Calculated properties

compound & symmetry & method & bulk-to-shear modulus ratio & longitudinal wave velocity [km s⁻¹] & transverse speed of sound [km s⁻¹] & average elastic wave velocity vm [km s⁻¹] & TD [K] & theoretical minimum κL [W m⁻¹ K⁻¹] \\
\hline
BaVTeO6 & #163 & r2SCAN meta-GGA & 2.38 & 5.47 & 2.84 & 3.17 & 384 & 1.0 \\